Calculated properties

According to PET-OMAD-S (machine-learned potential), cubic TiS2 (at p = 2 GPa) has a lowest Γ-point phonon frequency excluding acoustic modes (imaginary reported as negative) of 133.7 1/cm.
At the MACE-MPA-0 (machine-learned potential) level, Na2SbNbO6 (space group P4/mmm) shows a lowest Γ-point phonon frequency excluding acoustic modes (imaginary reported as negative) of -108.8 1/cm.